Q: What does r²SCAN+rVV10 give for ZrO₂ (polar orthorhombic, No. 29) doped with Ca and Mo on 6.25% and 6.25% of the cation sites respectively (stress-free, Zr₂₈Ca₂Mo₂O₆₄ SQS supercell, one configuration)?
A: The average Born effective charge of Ca is 2.58 e, the average Born effective charge of Zr is 5.41 e, the average Born effective charge of Mo is 6.41 e and the average Born effective charge of O is -2.65 e.